DFT results

Formula, System, Theory, Remark, Shortest Al–Ni bond length [Å], max. Al-Ni bond distance [Å], Shortest Al-Al bond distance [Å], Length of the longest aluminum–aluminum bond [Å], Al–Cl bond length to the adsorbate [Å]
clean (110)-oriented NiAl surface, "surface Al atom (bonded to 6 Ni and 4 Al, and to Cl of the adsorbate; 0.1 Å above the adsorbate-free surface's top heavy atom) beside intact adsorbed MoOCl4, coverage 1.08 per nm²", r2SCAN+rVV10, "may be in another magnetic state; at best metastable, as a reacted form is lower", 2.50, 2.61, 2.88, 3.02, 2.31